Computed values

Calculations on zinc indium tin oxide (ZnIn2SnO6) (No. 146) with HSE06, with r2SCAN's spin-orbit correction yield a calculated bandgap of the PV cell absorber of 3.02 eV. Calculations on Ti5VFe4 (P4/mmm) with r2SCAN yield a modulus of rigidity of 98 GPa and a Young's modulus E of 249 GPa. Calculations on the (2 0 -1) facet of potassium yttrium sulfide (KY5S8) (No. 12) with r2SCAN yield an E_vac − E_VBM of 5.07 eV. With r2SCAN, we obtain for the Th-Al compound ThAl3 (No. 194) a crystal density of 6.12 g/cm^3, an energy above the lowest-energy combination of other phases of -36 meV per atom, an E_coh of 4.61 eV atom⁻¹ and a density of states at the Fermi energy of 0.55 per eV per atom. In the lab, it shows a density of 6.141 g/cm³ (X-ray density).